formula, symmetry, system, method, substitution energy [eV]
ordered Cd₀.₆Zn₀.₄S₀.₄Se₀.₆, #8, "I substituting for Se (next to 1 Cd and 3 Zn), 1/9 substitution", r2SCAN+D3(BJ), 1.57